monoclinic Nb4Ni3Si4 in No. 6 was studied in a learned potential, which relaxed it where DFT didn't, where its volume V from ML-potential-only geometry optimization equals 14.16 Å3/atom, its formation energy (MLIP relaxation, no DFT) equals -0.613 eV atom⁻¹ and its distance to the convex hull for the structure optimised solely with a machine-learnt potential equals 112 meV per atom. hexagonal KPtCu in No. 194 was studied in a learned potential, which relaxed it where DFT didn't, where its volume V from ML-potential-only geometry optimization equals 23.96 Å3/atom, its formation energy (MLIP relaxation, no DFT) equals 0.312 eV atom⁻¹ and its distance to the convex hull for the structure optimised solely with a machine-learnt potential equals 423 meV per atom.